DFT results

r²SCAN with a full core hole run on amorphous InGaZnO4 of low density (5.53 g/cm³), random O atom, defect-free (remark: such values missed their lab check; a learned potential made the glass) finished: onset energy E_onset of the O K absorption edge at 0.25 Mb (average of 64 site values, 1 eV broadening, calibrated against the measured ZnO peak) = 532.04 eV, 64-site minimum of the O K-shell photoabsorption threshold E_th (0.25 Mb crossing, 1 eV smearing, calibrated to the experimental ZnO peak position) = 530.65 eV, O K-edge onset (σ = 0.25 Mb, 1 eV broadening, calibrated to expt. ZnO peak, max. of 64 sites) = 532.86 eV, site-to-site variation in the oxygen K-edge onset (1σ, 64 sites) = 0.45 eV, site-averaged oxygen K-edge X-ray absorption onset for the 5 atoms bound to 2 gallium and 1 zinc (taken at 0.25 Mb after 1 eV broadening and calibration to the experimental peak of ZnO) = 532.43 eV, site-averaged oxygen K-edge X-ray absorption onset for the 5 atoms bound to 1 gallium and 2 zinc (taken at 0.25 Mb after 1 eV broadening and calibration to the experimental peak of ZnO) = 532.27 eV
LAK with a full core hole on r²SCAN geometries run on amorphous In-Ga-Zn oxide (In:Ga:Zn = 1:4:1), O atom (neighbours Ga at 1.81 Å (which has 4 O), Ga at 1.86 Å (5 O), In at 2.38 Å (6 O)), defect-free, quenched sample 8, 1 eV broadening, energy scale calibrated to ZnO's measured peak (remark: such values missed their lab check; a learned potential made the glass) finished: O K-edge absorption onset at a cross section of 0.25 Mb = 532.25 eV, O K-edge XAS intensity-weighted average energy (IWAE, 528–548 eV) = 538.48 eV, X-ray energy at which the O K-edge absorption has its only peak = 533.8 eV
r²SCAN with a full core hole run on a-Ga-Zn-O (cation ratio Ga:Zn = 2:1), O atom (neighbours Ga at 1.88 Å (which has 4 O), Ga at 1.91 Å (4 O), Zn at 1.93 Å (3 O); 2.98 Å from the defect) at an O vacancy (charge +2; the missing O was bonded to 2 Ga and 1 Zn; nearest metals Zn at 2.6 Å, Zn at 3.0 Å, Ga at 3.1 Å, Ga at 3.2 Å and Ga at 3.6 Å), convolved with a 1 eV broadening function, energies calibrated on the observed peak of ZnO (remark: such values missed their lab check; a learned potential made the glass) finished: O K-edge absorption onset at a cross section of 0.25 Mb = 532.75 eV, O K-edge XAS intensity-weighted average energy (IWAE, 528–548 eV) = 538.48 eV, energy position of peak 1 of 3 in the O K-edge X-ray absorption near-edge structure = 533.9 eV, O K-edge XAS peak position (peak 2 of 3) = 537.6 eV, energy of the 3rd of 3 absorption maxima at the oxygen K edge = 542.4 eV